Computed values

| compound | symmetry | case | functional | remark | shear stress (true) at 1.4% applied shear strain [GPa] | shear stress (true) at 3.5% applied shear strain [GPa] | shear stress (true) at 7% applied shear strain [GPa] | shear stress (true) at 10.5% applied shear strain [GPa] | shear stress (true) at 12.2% applied shear strain [GPa] | shear stress (true) at 14% applied shear strain [GPa] |
|---|---|---|---|---|---|---|---|---|---|---|
| NiSi (nickel monosilicide) | Pnma, #62 | structure type MnP, b < a < c, shear plane (010), shear direction [100], all other σij = 0 | DFT-PBEsol | not well converged with the k-mesh, so an early peak may not be real | 1.95 | 4.82 | 9.27 | 12.9 | 14.2 | 14.9 |